Calculated properties

r2SCAN meta-GGA run on tetragonal Ti₄MoCu (#123) finished: occupation n_3d per Ti atom = 2.9, titanium 3d band centre (filled states only, Fermi level at zero) = -1.28 eV, occupation n_4d per Mo atom = 5.6, molybdenum 4d band centre (filled states only, Fermi level at zero) = -1.89 eV, occupation n_3d per Cu atom = 9.6, copper 3d band centre (filled states only, Fermi level at zero) = -3.54 eV
r2SCAN+rVV10 run on C8H10N4O4 (P-1) finished: occupation n_2p per N atom = 3.5, centroid of the occupied N 2p PDOS (E_VBM = 0) = -4.32 eV
r2SCAN meta-GGA run on cubic MoMn₄Ga (#216) finished: occupation n_4p per Ga atom = 2.6, gallium 4p band centre (filled states only, Fermi level at zero) = -3.85 eV
r2SCAN meta-GGA run on trigonal Cs₃Sr₂CaF₉ (#164) finished: occupation n_5p per Cs atom = 5.9, centroid of the occupied Cs 5p PDOS (E_VBM = 0) = -4.65 eV, occupation n_2p per F atom = 5.8, centroid of the occupied F 2p PDOS (E_VBM = 0) = -0.49 eV
r2SCAN meta-GGA run on EuAm3V4O16 (P-4m2) finished: occupation n_5d per Eu atom = 1.0, europium 5d band centre (filled states only, Fermi level at zero) = -4.48 eV, occupation n_4f per Eu atom = 6.5, europium 4f band centre (filled states only, Fermi level at zero) = -0.71 eV, occupation n_6d per Am atom = 1.1, americium 6d band centre (filled states only, Fermi level at zero) = -4.65 eV
r2SCAN meta-GGA run on Sc2CoPt (P4/mmm) finished: occupation n_3d per Sc atom = 1.9, scandium 3d band centre (filled states only, Fermi level at zero) = -2.36 eV, occupation n_3d per Co atom = 7.8, cobalt 3d band centre (filled states only, Fermi level at zero) = -1.97 eV, occupation n_5d per Pt atom = 9.0, platinum 5d band centre (filled states only, Fermi level at zero) = -4.02 eV
r2SCAN meta-GGA run on rhombohedral ZnGa₂Al₄ (#166) finished: occupation n_3d per Zn atom = 9.9, zinc 3d band centre (filled states only, Fermi level at zero) = -7.97 eV, occupation n_4s per Ga atom = 1.2, gallium 4s band centre (filled states only, Fermi level at zero) = -5.62 eV, occupation n_4p per Ga atom = 2.0, gallium 4p band centre (filled states only, Fermi level at zero) = -4.64 eV
r2SCAN meta-GGA run on triclinic YZr₅O₁₂ (#1) finished: occupation n_4d per Y atom = 1.1, centroid of the occupied Y 4d PDOS (E_VBM = 0) = -2.71 eV, occupation n_4d per Zr atom = 1.7, centroid of the occupied Zr 4d PDOS (E_VBM = 0) = -3.28 eV, occupation n_2p per O atom = 4.9, centroid of the occupied O 2p PDOS (E_VBM = 0) = -2.25 eV
r2SCAN+rVV10 run on C26H24CuF2N4O8 (P-1) finished: occupation n_2p per C atom = 2.6, centroid of the occupied C 2p PDOS (E_VBM = 0) = -5.14 eV, occupation n_2p per O atom = 4.8, centroid of the occupied O 2p PDOS (E_VBM = 0) = -3.70 eV, occupation n_2p per F atom = 5.3, centroid of the occupied F 2p PDOS (E_VBM = 0) = -5.94 eV
r2SCAN+rVV10 run on K2LaYTe4 (P2/m) finished: occupation n_5s per Te atom = 1.7, centroid of the occupied Te 5s PDOS (E_VBM = 0) = -9.86 eV, occupation n_5p per Te atom = 4.8, centroid of the occupied Te 5p PDOS (E_VBM = 0) = -1.45 eV
r2SCAN+rVV10 run on monoclinic K₃AcPu₂Te₆ (#12) finished: occupation n_5f per Pu atom = 5.3, centroid of the occupied Pu 5f PDOS (E_VBM = 0) = -0.70 eV, occupation n_5s per Te atom = 1.7, centroid of the occupied Te 5s PDOS (E_VBM = 0) = -10.12 eV, occupation n_5p per Te atom = 4.7, centroid of the occupied Te 5p PDOS (E_VBM = 0) = -1.72 eV
r2SCAN meta-GGA run on rhombohedral NaLa₂SbO₆ (#148) finished: occupation n_5p per Sb atom = 1.0, centroid of the occupied Sb 5p PDOS (E_VBM = 0) = -3.92 eV, occupation n_2p per O atom = 4.9, centroid of the occupied O 2p PDOS (E_VBM = 0) = -1.65 eV
r2SCAN+U run on tetragonal GaCrVO₆ (#102) finished: occupation n_3d per V atom = 2.8, centroid of the occupied V 3d PDOS (E_VBM = 0) = -4.44 eV, occupation n_2p per O atom = 4.8, centroid of the occupied O 2p PDOS (E_VBM = 0) = -3.41 eV
r2SCAN meta-GGA run on La7Ir5 (C2/m) finished: occupation n_5d per La atom = 2.1, lanthanum 5d band centre (filled states only, Fermi level at zero) = -2.44 eV, occupation n_4f per La atom = 0.2, lanthanum 4f band centre (filled states only, Fermi level at zero) = -2.11 eV, occupation n_5d per Ir atom = 8.1, iridium 5d band centre (filled states only, Fermi level at zero) = -2.39 eV
r2SCAN+rVV10 run on monoclinic C₁₈H₁₆O₄ (#4) finished: occupation n_2p per C atom = 2.7, centroid of the occupied C 2p PDOS (E_VBM = 0) = -5.56 eV, occupation n_1s per H atom = 0.7, centroid of the occupied H 1s PDOS (E_VBM = 0) = -6.20 eV, occupation n_2p per O atom = 4.3, centroid of the occupied O 2p PDOS (E_VBM = 0) = -5.11 eV
r2SCAN meta-GGA run on Y2GaSi2 (P4/mbm) finished: occupation n_4d per Y atom = 2.2, yttrium 4d band centre (filled states only, Fermi level at zero) = -2.65 eV, occupation n_4s per Ga atom = 1.2, gallium 4s band centre (filled states only, Fermi level at zero) = -6.45 eV, occupation n_4p per Ga atom = 2.1, gallium 4p band centre (filled states only, Fermi level at zero) = -3.31 eV